Computed values

## Ru(0001), with a quarter layer of O in hcp hollows (2×2), bis(cyclopentadienyl)ruthenium adsorbed, 1.01 nm² cell
r2SCAN+rVV10 results
shortest distance from the molecule's C to the surface's Ru: 2.37 Å
elongation of the molecule's most stretched C-H bond on adsorption: 5 %
net Bader charge of the adsorbed molecule: 0.10 e